DFT results

According to r2SCAN, Mg$_{4}$ZrN$_{3}$ (R$\bar{3}$m, no. 166) has a bulk modulus K of 88 GPa.
At the r2SCAN level, ScMg$_{3}$B$_{8}$ (P6/mmm, no. 191) shows a bulk modulus K of 165 GPa.
According to r2SCAN, ordered Ge$_{0.25}$Si$_{0.75}$ (Pna2$_{1}$, no. 33) has a bulk modulus K of 91 GPa.
At the r2SCAN level, Ti$_{2}$MnCo$_{3}$Sb$_{3}$ (Imm2, no. 44) shows a bulk modulus K of 137 GPa.
At the r2SCAN level, TaNbN$_{3}$ (R$\bar{3}$, no. 148) shows a bulk modulus K of 291 GPa.
At the LDA level, Rb$_{2}$LiSi$_{4}$As$_{5}$Te$_{2}$ (Cmc2$_{1}$, no. 36) shows a bulk modulus K of 32 GPa.
At the r2SCAN+U level, Li$_{4}$CrVO$_{6}$ (C2, no. 5) shows a bulk modulus K of 132 GPa.
According to r2SCAN, BeCP2 (I-42d) has a bulk modulus K of 139 GPa.
According to r2SCAN+rVV10, AuSbTe (P2$_{1}$2$_{1}$2$_{1}$, no. 19) has a bulk modulus K of 35 GPa.
According to r2SCAN+U, Ag$_{2}$CoFeO$_{4}$ (R$\bar{3}$m, no. 166) has a bulk modulus K of 166 GPa.
According to r2SCAN+rVV10, ordered Sb$_{2}$Se$_{2.5}$S$_{0.5}$ (P2$_{1}$/m, no. 11) has a bulk modulus K of 26 GPa.
According to r2SCAN, MgCu$_{6}$Zn$_{5}$ (C2/m, no. 12) has a bulk modulus K of 121 GPa.
At the r2SCAN+rVV10 level, Ba$_{2}$AgBi (Fm$\bar{3}$m, no. 225) shows a bulk modulus K of 31 GPa.
At the r2SCAN+rVV10 level, ordered Cd$_{0.5}$Zn$_{0.5}$S (P$\bar{4}$m2, no. 115) shows a bulk modulus K of 71 GPa.
At the r2SCAN level, PbDyBi$_{3}$Si$_{3}$O$_{13}$ (P3, no. 143) shows a bulk modulus K of 79 GPa.
At the r2SCAN+U level, BaCrP$_{2}$O$_{7}$ (P$\bar{1}$, no. 2) shows a bulk modulus K of 57 GPa.
According to r2SCAN, anatase (titanium(IV) oxide) has a bulk modulus K of 199 GPa. In experiments on it, the bulk modulus is 190 GPa (anatase, 298 K, isothermal).
According to r2SCAN, Rb$_{2}$TlGaTe$_{4}$ (I$\bar{4}$2m, no. 121) has a bulk modulus K of 18 GPa.
According to r2SCAN, ordered RbLiHg$_{0.5}$Cd$_{0.5}$S$_{2}$ (P$\bar{4}$m2, no. 115) has a bulk modulus K of 27 GPa.
At the r2SCAN level, ordered Ag$_{3}$Sn$_{3.5}$Ge$_{1.5}$P$_{6}$ (R3, no. 146) shows a bulk modulus K of 62 GPa.
At the PBEsol level, CaLaAlSi$_{2}$ (Pnma, no. 62) shows a bulk modulus K of 70 GPa.
According to r2SCAN+rVV10, ordered K$_{0.5}$Na$_{0.5}$Cu$_{3}$S$_{2}$ (R$\bar{3}$m, no. 166) has a bulk modulus K of 25 GPa.
At the r2SCAN level, Ga$_{2}$GeTe (I$\bar{4}$2d, no. 122) shows a bulk modulus K of 54 GPa.
At the r2SCAN level, Na$_{2}$LiTaNb$_{2}$O$_{6}$ (P6$_{3}$/mmc, no. 194) shows a bulk modulus K of 167 GPa.
At the r2SCAN+U level, Cu$_{2}$FeRhO$_{4}$ (P2/m, no. 10) shows a bulk modulus K of 168 GPa.
According to r2SCAN, ZnAlF5 (C2/c) has a bulk modulus K of 67 GPa.
At the r2SCAN+rVV10 level, PtSnS$_{3}$ (R$\bar{3}$, no. 148) shows a bulk modulus K of 39 GPa.
At the r2SCAN+rVV10 level, Zn$_{2}$AuInSn$_{2}$Te$_{8}$ (P$\bar{4}$, no. 81) shows a bulk modulus K of 31 GPa.
According to r2SCAN, Sc$_{3}$CdN (Pm$\bar{3}$m, no. 221) has a bulk modulus K of 111 GPa.
According to r2SCAN, V$_{3}$CuZn (P4/nmm, no. 129) has a bulk modulus K of 133 GPa.
According to r2SCAN, YTaNb2O6 (Amm2) has a bulk modulus K of 175 GPa.
According to r2SCAN+U, vanadium difluoride (Pnma, no. 62) has a bulk modulus K of 50 GPa.